DFT results

Task: estimate the r²SCAN result for orthorhombic ordered BaLaSb0.75As0.25 in Amm2, #38.
Answer: compression modulus 35 GPa

Task: estimate the r²SCAN result for the Cu_Te[0] defect (next to 3 Cu and 1 W) in tetragonal Cu6NbWTe8 in P-4m2, #115 (32-atom supercell).
Answer: mean radial displacement of the defect's first coordination shell (positive outward) -0.178 Å and largest displacement of a host atom 0.228 Å

Task: estimate the rVV10 result for the Sn_In defect (site 1 of 2) in rhombohedral In3Te4 in R-3m, #166 (substituted fraction x = 1/12) (remark: doubtful).
Answer: N(E) within ~0.4 eV of EF 0.325 states/eV per atom

Task: estimate the GGA-PBEsol result for Tl substituting for Cd (site 5 of 5) in Cd5Zn5S8Te2 in P1 (1 in 10) (remark: doubtful: it relaxed to a cell whose proportions differ from the given one's by over 8%).
Answer: total magnetic moment per cell 0.333 μ_B and maximum local spin moment 0.063 μ_B

Q: What does GGA-PBEsol give for the Si_Ga defect (site 3 of 3) in orthorhombic Ga5Al2As7 in Imm2, #44 (substituted fraction x = 1/10) (remark: doubtful)?
A: The substitution energy is 1.28 eV.

Q: What does TM give for a neutral Ni vacancy (12-fold site) in Ni5InTe in P4/mmm (28-atom cell, from the pure elements) (remark: doubtful: it includes the strain energy of another functional's geometry)?
A: The defect formation energy is 1.04 eV.

Task: estimate the vdW-DF2 result for a (101) slab of tetragonal VIr2 in I41/amd, #141 (7.4 Å thick film).
Answer: N(E) within ~0.2 eV of EF 0.971 states/eV per atom and maximum local spin moment 0.000 μ_B

Q: What does r²SCAN give for the V_Cu[0] defect in gillardite (H6Cu3NiO6Cl2) (36-atom supercell, referenced to the pure elements)?
A: The defect formation energy is 2.82 eV.

Task: estimate the r²SCAN result for Ti2CoIr3 in Pmn21 (remark: doubtful: it includes the strain energy of another functional's geometry).
Answer: ΔE_mix vs. Pnma TiIr2 and Pnma TiCo2 18.19 meV/atom

Q: What does GGA-PBEsol give for the (110) surface of La3InGe in Fmmm (5.8 Å film)?
A: The N(E) within ~0.2 eV of EF is 1.152 states/eV per atom.

Q: What does vdW-DF-cx give for the V_Zn[0] defect (site 2 of 6) in rhombohedral CdZn6S7 in R3m, #160 (42-atom supercell)?
A: The computed maximum bandgap in the neighbourhood of the Fermi energy is 1.764 eV and the computed highest occupied to lowest unoccupied eigenvalue gap is 0.000 eV.

Measurements on W2C (phase not stated) find a work function of 3.85 eV (polycrystal, carburised W wire, phase presumed W2C, Richardson constant A = 0.35 A/cm2/K2, thermionic emission).
Task: estimate the BEEF-vdW result for a (11-20) slab of trigonal ditungsten carbide in P-31m, #162 (5.2 Å thick film).
Answer: work function 4.21 eV